DFT results

optB88-vdW gives ordered Ba₀.₅Ca₀.₅F₂(112̄0) (space group R3̄m, no. 166) (thickness t = 8.3 Å) an ionization energy of 6.72 eV.
LDA predicts that a sheet of GeBiSbTe4 (space group R3m) (2 layers) has an ionization energy of 4.80 eV.
r2SCAN+D3(BJ) gives a 2D form of ordered Sb₂S₁.₅Se₀.₅Te (remark: doubtful) an ionization energy of 5.27 eV.
HSE06@PBE predicts that the (100) surface of ZrO2 (space group P42/nmc) (9.0 Å film) has an ionization energy of 6.27 eV.
HSE06@PBE gives the (100) surface of GeSiO4 (space group P21) (13.2 Å film) an ionization energy of 8.23 eV.
PBEsol+D3(BJ) gives a 2D form of Sb₂S₃ (space group C2/m, no. 12) (2L) an ionization energy of 5.87 eV.
Experiment gives TiO2 (phase not stated) an ionisation energy of 7.3 eV. PBE predicts that the (010) surface plane of brookite (TiO₂) (thickness t = 9.3 Å) has an ionization energy of 7.90 eV.
LDA gives a 2D form of ordered In₀.₅Ga₀.₅Se (space group Pm, no. 6) (1 monolayer) an ionization energy of 6.15 eV.
optB86b-vdW gives CaGaGeH(112̄0) (space group P3m1, no. 156) (thickness t = 6.2 Å) an ionization energy of 4.22 eV.
PBEsol+D3(BJ) gives Na₂HF(110) (space group P4/mmm, no. 123) (thickness t = 9.4 Å) an ionization energy of 4.36 eV.
r2SCAN gives a 2D form of ordered BiSbS₁.₅Te₁.₅ an ionization energy of 5.69 eV.
rVV10 gives a 2D form of ordered W₀.₅Mo₀.₅O₃ (space group Pm, no. 6) (2L) (remark: doubtful) an ionization energy of 7.77 eV.
PBE predicts that β-NbNO(001) (thickness t = 10.2 Å) has an ionization energy of 6.80 eV.
HSEsol gives BiCuSeO(100) (space group P4/nmm, no. 129) (thickness t = 4.0 Å) an ionization energy of 4.57 eV.
PBEsol gives Sr₂TiSnO₆(100) (space group I4/m, no. 87) (thickness t = 5.6 Å) an ionization energy of 5.51 eV.
LDA gives BaCO₃(112̄0) (space group R3m, no. 160) (thickness t = 8.1 Å) an ionization energy of 5.36 eV.
r2SCAN+D3(BJ)-ATM predicts that the (110) surface of vacancy-ordered double perovskite Cs2PtBr6 (space group Fm-3m) (7.5 Å film) has an ionization energy of 6.66 eV.
PBE0@PBE gives the (010) surface of LaTaO4 (space group P2/c) (17.0 Å film) an ionization energy of 8.28 eV.
Experiment gives Cs2SnI6 (Fm-3m) an ionisation energy of 5.92 eV (approximate value, X-ray photoelectron spectroscopy). PBEsol+D3(BJ) gives Cs₂SnI₆ double perovskite(111) (thickness t = 6.7 Å) an ionization energy of 5.70 eV.
PBE gives CdHgZnSe₃(112̄0) (space group P3m1, no. 156) (thickness t = 6.3 Å) an ionization energy of 5.54 eV.
HSE06 gives wurtzite MgTe(112̄0) (space group P6₃mc, no. 186) (thickness t = 11.5 Å) an ionization energy of 6.39 eV.
LDA+U gives a 2D form of ZnTiO₂Cl₂ (space group Pmm2, no. 25) (2L) (remark: doubtful) an ionization energy of 6.50 eV.
HSE06@PBE predicts that a 2D form of HfSSe (space group Cm, no. 8) (2L) has an ionization energy of 6.25 eV.
r2SCAN+rVV10 gives a sheet of PtS2 (space group P-3m1) (2 layers) an ionization energy of 5.76 eV.
PBE predicts that ordered Cd₀.₂₅Zn₀.₇₅O(112̄0) (space group P3m1, no. 156) (thickness t = 5.0 Å) has an ionization energy of 5.91 eV.
PBEsol gives a slab model of the (112̄0) surface of ScYN₂ (~8 Å thick, outermost Sc replaced by Ga) an ionization energy of 3.49 eV.
PBE predicts that the (001) surface of rock-salt CaS (space group Fm-3m) (5.6 Å film) has an ionization energy of 4.95 eV.
PBEsol predicts that a slab model of the (001) surface of ordered Hf₀.₅Zr₀.₅O₂ (~7 Å slab cut parallel to the {100} planes of the tetragonal parent structure) has an ionization energy of 5.86 eV.
PBE gives Al₂O₃(112̄0) (space group R3m, no. 160) (thickness t = 6.1 Å) an ionization energy of 6.64 eV.
PBE+D3(BJ) predicts that a 2D form of ordered In₀.₅Ga₀.₅S₀.₅Se₀.₅ (space group P3m1, no. 156) (3L) (remark: doubtful) has an ionization energy of 5.43 eV.
PBE predicts that LiGaTe₂(112̄0) (space group R3m, no. 160) (thickness t = 11.0 Å) has an ionization energy of 5.21 eV.
WC predicts that a 2D form of CrCl₃ has an ionization energy of 6.63 eV.